{"compound": "Ir4Al", "space_group": "I4/m", "method": "r2SCAN", "permittivity at 633 nm (ε1)": -4.6, "permittivity at 633 nm (ε2)": 44}
{"compound": "AlCu2PtSc4", "space_group": "R-3m, #166", "method": "r2SCAN", "permittivity at 633 nm (ε1)": -2.1, "permittivity at 633 nm (ε2)": 13}
{"compound": "Al2Rh4FeMg", "space_group": "P4/mmm, #123", "method": "r2SCAN", "permittivity at 633 nm (ε1)": 4.9, "permittivity at 633 nm (ε2)": 24}
{"compound": "BaK2Rb3Br6", "space_group": "C2/m, #12", "method": "r2SCAN+rVV10", "permittivity at 633 nm (ε1)": 1.5, "permittivity at 633 nm (ε2)": 0.35}
{"compound": "CaSr4Si3", "space_group": "I4/mcm, #140", "method": "r2SCAN", "permittivity at 633 nm (ε1)": 15, "permittivity at 633 nm (ε2)": 11}
{"compound": "PdCaBN", "space_group": "P4/nmm, #129", "method": "r2SCAN", "permittivity at 633 nm (ε1)": 7.0, "permittivity at 633 nm (ε2)": 5.3}
{"compound": "Zr4GeN2", "space_group": "Cmcm, #63", "method": "r2SCAN", "permittivity at 633 nm (ε1)": -0.94, "permittivity at 633 nm (ε2)": 19}
{"compound": "InPtPdLa", "space_group": "R3m, #160", "method": "r2SCAN", "permittivity at 633 nm (ε1)": -1.3, "permittivity at 633 nm (ε2)": 8.6}
{"compound": "orthorhombic perovskite NbSrO3", "method": "r2SCAN", "permittivity at 633 nm (ε1)": -1.4, "permittivity at 633 nm (ε2)": 0.39}
{"compound": "Ti2MoMn", "space_group": "P4/mmm", "method": "r2SCAN", "permittivity at 633 nm (ε1)": -3.4, "permittivity at 633 nm (ε2)": 25}
{"compound": "Y3Ca2Te6", "space_group": "C2/m, #12", "method": "r2SCAN+rVV10", "permittivity at 633 nm (ε1)": 7.4, "permittivity at 633 nm (ε2)": 0.35}
{"compound": "SrBa2GeO", "space_group": "P4/mmm, #123", "method": "r2SCAN+rVV10", "permittivity at 633 nm (ε1)": 5.9, "permittivity at 633 nm (ε2)": 11}